Computed values

Crystal, Case, Functional, H-C distance at the transition state (a bond that the reaction forms) [Å], Al-H distance at the transition state (a bond that the reaction forms) [Å], H-H distance at the transition state (a bond that the reaction breaks) [Å], Al-C distance at the transition state (a bond that the reaction breaks) [Å], Lower bound on the transition state's imaginary frequency [cm-1]
α-cristobalite SiO2(101) with a single-silanol density of 4.9 nm⁻², "reaction O-AlMe(OiPr)* + H2 → O-AlH(OiPr)* + CH4 (co-reactant's ligand exchange; following O-H* + AlMe2(OiPr) → O-AlMe(OiPr)* + CH4; the grafted Al is bonded to one O and one OH of the surface), lateral cell size 1.63 nm²", r2SCAN+rVV10, 1.38, 1.74, 1.14, 2.20, 1242